DFT results

a-SiO2 slab with 4.1 surface OH per nm², reaction O-H* + Ru(tmm)(CO)3 → O-Ru(CO)3(tmm·H)* (Ru(tmm)(CO)3 = tricarbonyl(trimethylenemethane)ruthenium) at a full inhibitor layer of trimethoxy(propyl)silane (bound by Si(nPr)(OMe)3 + H* → SiC5H13O2* + CH4O; 2.8 per nm²), 1.45 nm² cell, gas at 10 Pa / transition-state theory on r²SCAN+rVV10 (remark: not checked against measurements; an upper limit; from a constrained structure, not a true saddle; one patch of a glass that a learned potential made; the final products' energy is unknown; the slab has a lower form; the true top may be higher; with estimated vibrations) / log10 of the net turnover frequency in s⁻¹ at 150 °C, neglecting competing reactions -23.7 / log10 of the net turnover frequency in s⁻¹ at 250 °C, neglecting competing reactions -19.5 / log10 of the net turnover frequency in s⁻¹ at 350 °C, neglecting competing reactions -16.6
bare Cu(111) surface, reaction [C8H20NSi]* + HfCp(NMe2)3 → NMe2* + [C8H20NSi]Hf(C5H5)(NMe2)2* (HfCp(NMe2)3 = (cyclopentadienyl)tris(dimethylamido)hafnium) at a full inhibitor layer of butyl(dimethylamino)dimethylsilane (bound by SiMe2(nBu)(NMe2) → SiC8H20N* + ½ H2; 1.3 per nm²), less one molecule per cell,, 1.48 nm² cell, gas at 10 Pa / transition-state theory on optB88-vdW//r²SCAN+rVV10 (remark: not checked against measurements; from a constrained structure, not a true saddle; the final products' energy is unknown; with estimated vibrations) / log10 of the net turnover frequency in s⁻¹ at 150 °C, neglecting competing reactions -19.9 / log10 of the net turnover frequency in s⁻¹ at 250 °C, neglecting competing reactions -16.2 / log10 of the net turnover frequency in s⁻¹ at 350 °C, neglecting competing reactions -14.0
amorphous Si3N4, surface groups: 4.3 NH2/nm² + 4.3 NH/nm², reaction N-H* + Hf(OtBu)4 → N-Hf(OtBu)3* + tBuOH (Hf(OtBu)4 = tetrakis(tert-butoxo)hafnium) at a full inhibitor layer of butanal (bound by butanal → C4H8O*; 0.9 per nm²), 1.16 nm² cell, gas at 10 Pa / transition-state theory on HSE06-D3(BJ)//r²SCAN+rVV10 (remark: not checked against measurements; an unconfirmed saddle; crowded by its periodic images; its edge-sharing tetrahedra may be unusually reactive; one patch of a glass that a learned potential made; the separated products may be too high; the slab has a lower form; with estimated vibrations) / log10 of the net turnover frequency in s⁻¹ at 150 °C, neglecting competing reactions 2.3 / log10 of the net turnover frequency in s⁻¹ at 250 °C, neglecting competing reactions 0.8 / log10 of the net turnover frequency in s⁻¹ at 350 °C, neglecting competing reactions -0.5
bare Mo(110) surface, reaction [C5H4N]* + Mo(NtBu)2(NMe2)2 → NMe2* + [C5H4N]Mo(NtBu)2(NMe2)* (Mo(NtBu)2(NMe2)2 = bis(tert-butylimido)bis(dimethylamido)molybdenum) at a full inhibitor layer of pyridine (bound by pyridine → C5H4N* + ½ H2; 4.6 per nm²), 1.54 nm² cell, gas at 10 Pa / transition-state theory on optB88-vdW//r²SCAN+rVV10 (remark: not checked against measurements; from a constrained structure, not a true saddle; the final products' energy is unknown; with estimated vibrations) / log10 of the net turnover frequency in s⁻¹ at 150 °C, neglecting competing reactions -58.9 / log10 of the net turnover frequency in s⁻¹ at 250 °C, neglecting competing reactions -48.9 / log10 of the net turnover frequency in s⁻¹ at 350 °C, neglecting competing reactions -42.1
bare W(110) surface, reaction Hf(MeCp)2Me(OMe) → Hf(MeCp)2(OMe)* + Me* (Hf(MeCp)2Me(OMe) = methoxo(methyl)bis(methylcyclopentadienyl)hafnium) at a full inhibitor layer of acetylacetone (enol) (bound by Hacac → C5H7O2* + ½ H2; 2.7 per nm²), 1.48 nm² cell, gas at 10 Pa / transition-state theory on optB88-vdW//r²SCAN+rVV10 (remark: not checked against measurements; a higher saddle may lie on the way; from a constrained structure, not a true saddle; the inhibitors move aside, over an unknown barrier; the product can fall back, so it assumes a further step that takes 1 s; with estimated vibrations) / log10 of the net turnover frequency in s⁻¹ at 150 °C, neglecting competing reactions -26.4 / log10 of the net turnover frequency in s⁻¹ at 250 °C, neglecting competing reactions -23.3 / log10 of the net turnover frequency in s⁻¹ at 350 °C, neglecting competing reactions -22.3
a-HfO2 slab with 6.7 surface OH per nm², reaction [C2H3O2]* + Hf(MeCp)2Me(OMe) → Me* + [C2H3O2]Hf(MeCp)2(OMe)* (Hf(MeCp)2Me(OMe) = methoxo(methyl)bis(methylcyclopentadienyl)hafnium) at a full inhibitor layer of acetic acid (bound by AcOH + OH* → C2H3O2* + H2O; 6.7 per nm²), less one molecule per cell,, 1.19 nm² cell, gas at 10 Pa / transition-state theory on HSE06-D3(BJ)//r²SCAN+rVV10 (remark: not checked against measurements; one patch of a glass that a learned potential made; the product can fall back, so it assumes a further step that takes 1 s; with estimated vibrations) / log10 of the net turnover frequency in s⁻¹ at 150 °C, neglecting competing reactions -24.1 / log10 of the net turnover frequency in s⁻¹ at 250 °C, neglecting competing reactions -22.8 / log10 of the net turnover frequency in s⁻¹ at 350 °C, neglecting competing reactions -21.9
pristine TiN(100), reaction EtOH → C2H5O* + H* (by C-H scission, on the surface's metal atoms; EtOH = ethanol), 1.16 nm² cell, gas at 10 Pa / transition-state theory on r²SCAN+rVV10 (remark: this method missed its lab check on sticking probabilities; assumes that the H is carried off; with estimated vibrations) / log10 of the net turnover frequency in s⁻¹ at 150 °C, neglecting competing reactions -9.2 / log10 of the net turnover frequency in s⁻¹ at 250 °C, neglecting competing reactions -7.4 / log10 of the net turnover frequency in s⁻¹ at 350 °C, neglecting competing reactions -6.2 / log10 of the net turnover frequency in s⁻¹ at 450 °C, neglecting competing reactions -5.2
OH-terminated wz-CoO(0001), 5.7 bridge-bonded OH per nm², a model for cobalt's native oxide, reaction [C6H5N]H* + Hf(NMe2)4 → [C6H5N]Hf(NMe2)3* + HNMe2 (Hf(NMe2)4 = tetrakis(dimethylamido)hafnium) at a full inhibitor layer of aniline (bound by aniline + OH* → C6H6N* + H2O; 3.6 per nm²), 1.40 nm² cell, gas at 10 Pa / transition-state theory on r²SCAN+rVV10 (remark: not checked against measurements; with estimated vibrations) / log10 of the net turnover frequency in s⁻¹ at 150 °C, neglecting competing reactions -29.0 / log10 of the net turnover frequency in s⁻¹ at 250 °C, neglecting competing reactions -24.9 / log10 of the net turnover frequency in s⁻¹ at 350 °C, neglecting competing reactions -22.1
a-TiO2 slab with 4.1 surface OH per nm², reaction BuSH → SBu* + H* (by S-H scission; BuSH = butanethiol), 1.46 nm² cell, gas at 10 Pa / transition-state theory on optB88-vdW//r²SCAN+rVV10 (remark: r2SCAN+rVV10 missed its lab check on sticking probabilities; one patch of a glass that a learned potential made; the product can fall back, so it assumes a further step that takes 1 s; the product is barely a minimum; with estimated vibrations) / log10 of the net turnover frequency in s⁻¹ at 150 °C, neglecting competing reactions -6.0 / log10 of the net turnover frequency in s⁻¹ at 250 °C, neglecting competing reactions -7.4 / log10 of the net turnover frequency in s⁻¹ at 350 °C, neglecting competing reactions -8.6 / log10 of the net turnover frequency in s⁻¹ at 450 °C, neglecting competing reactions -9.4
bare Co(0001), reaction Hacac → C5H7O2* + H* (by C-H scission; Hacac = acetylacetone (enol)), 0.84 nm² cell, gas at 10 Pa / transition-state theory on r²SCAN+rVV10 (remark: this method missed its lab check on sticking probabilities; assumes that the H is carried off) / log10 of the net turnover frequency in s⁻¹ at 150 °C, neglecting competing reactions 4.4 / log10 of the net turnover frequency in s⁻¹ at 250 °C, neglecting competing reactions 4.4 / log10 of the net turnover frequency in s⁻¹ at 350 °C, neglecting competing reactions 4.3 / log10 of the net turnover frequency in s⁻¹ at 450 °C, neglecting competing reactions 3.9
AlN(0001) with 3/4 ML NH2 and 1/4 ML NH3 on the top-layer Al atoms, reaction N-H* + Ru(EtCp)2 → N-Ru(EtCp)* + EtCpH (Ru(EtCp)2 = bis(ethylcyclopentadienyl)ruthenium), 1.00 nm² cell, gas at 10 Pa / transition-state theory on optB88-vdW//r²SCAN+rVV10 (remark: r2SCAN+rVV10 missed its lab check on sticking probabilities; a lower path may exist; crowded by its periodic images; the polar slab has an unscreened field) / log10 of the net turnover frequency in s⁻¹ at 150 °C, neglecting competing reactions -28.2 / log10 of the net turnover frequency in s⁻¹ at 250 °C, neglecting competing reactions -23.0 / log10 of the net turnover frequency in s⁻¹ at 350 °C, neglecting competing reactions -19.3 / log10 of the net turnover frequency in s⁻¹ at 450 °C, neglecting competing reactions -16.7
a-Al2O3 slab with 7.2 surface OH per nm², reaction O-H* + HfCp2Cl2 → O-Hf(C5H5)2Cl* + HCl (HfCp2Cl2 = dichlorobis(cyclopentadienyl)hafnium), 1.11 nm² cell, gas at 10 Pa / transition-state theory on ωB97M-V//r²SCAN+rVV10 (remark: r2SCAN+rVV10 missed its lab check on sticking probabilities; no saddle was found; one patch of a glass that a learned potential made; the slab has a lower form; with estimated vibrations) / log10 of the net turnover frequency in s⁻¹ at 150 °C, neglecting competing reactions 4.1 / log10 of the net turnover frequency in s⁻¹ at 250 °C, neglecting competing reactions 4.1 / log10 of the net turnover frequency in s⁻¹ at 350 °C, neglecting competing reactions 4.0 / log10 of the net turnover frequency in s⁻¹ at 450 °C, neglecting competing reactions 4.0
Si(100)-(2×1), with one Cl on each dimer atom, reaction SiHCl3 → SiHCl2* + Cl* (opening one of the surface's Si-Si bonds), 1.18 nm² cell, gas at 10 Pa / transition-state theory on rev-vdW-DF2//r²SCAN+rVV10 (remark: this method missed its lab check on sticking probabilities; a higher saddle may lie on the way; an unconfirmed saddle; the product can fall back, so it assumes a further step that takes 1 s; with estimated vibrations) / log10 of the net turnover frequency in s⁻¹ at 150 °C, neglecting competing reactions -35.0 / log10 of the net turnover frequency in s⁻¹ at 250 °C, neglecting competing reactions -30.2 / log10 of the net turnover frequency in s⁻¹ at 350 °C, neglecting competing reactions -27.5 / log10 of the net turnover frequency in s⁻¹ at 450 °C, neglecting competing reactions -25.5
bare Ru(0001) surface, reaction C4H9S* + NH3 → BuSH + NH2* at a full inhibitor layer of butanethiol (bound by BuSH → C4H9S* + ½ H2; 5.7 per nm²), 1.57 nm² cell, gas at 10 Pa / transition-state theory on rev-vdW-DF2//r²SCAN+rVV10 (remark: r2SCAN+rVV10 missed its lab check on layers' densities and losses; a higher saddle may lie on the way; includes a rearrangement of the surface; the loss may only thin the layer) / log10 of the net turnover frequency in s⁻¹ at 150 °C, neglecting competing reactions -14.2 / log10 of the net turnover frequency in s⁻¹ at 250 °C, neglecting competing reactions -11.3 / log10 of the net turnover frequency in s⁻¹ at 350 °C, neglecting competing reactions -9.4 / log10 of the net turnover frequency in s⁻¹ at 450 °C, neglecting competing reactions -7.9
amorphous MoO3 with an OH density of 4.1 nm⁻², as a model of native Mo oxide, reaction O-H* + Hf(NMe2)4 → O-Hf(NMe2)3* + HNMe2 (Hf(NMe2)4 = tetrakis(dimethylamido)hafnium) at a full inhibitor layer of aniline (bound by aniline + OH* → C6H6N* + H2O; 2.7 per nm²), 1.46 nm² cell, gas at 10 Pa / transition-state theory on r²SCAN+rVV10 (remark: not checked against measurements; a structure isn't fully relaxed; from a constrained structure, not a true saddle; its electronic state is in doubt; one patch of a glass that a learned potential made; with estimated vibrations) / log10 of the net turnover frequency in s⁻¹ at 150 °C, neglecting competing reactions -1.0 / log10 of the net turnover frequency in s⁻¹ at 250 °C, neglecting competing reactions 1.7 / log10 of the net turnover frequency in s⁻¹ at 350 °C, neglecting competing reactions 1.7
Cu native-oxide surrogate, Cu2O(100) with 5.6 bridging OH per square nanometer, reaction C2H5O* → C2H4 + OH* at a full inhibitor layer of ethanol (bound by EtOH + OH* → C2H5O* + H2O; 5.6 per nm²), 1.43 nm² cell / transition-state theory on HSE06-D3(BJ)//r²SCAN+rVV10 (remark: r2SCAN+rVV10 missed its lab check on layers' densities and losses) / log10 of the net turnover frequency in s⁻¹ at 150 °C, neglecting competing reactions -21.6 / log10 of the net turnover frequency in s⁻¹ at 250 °C, neglecting competing reactions -14.9 / log10 of the net turnover frequency in s⁻¹ at 350 °C, neglecting competing reactions -10.3 / log10 of the net turnover frequency in s⁻¹ at 450 °C, neglecting competing reactions -7.0